Calculated properties

formula; theory; C33 [GPa]; C44 [GPa]; C66 [GPa]
schreibersite (Fe₃P); BLYP; 226; 69.6; 71.3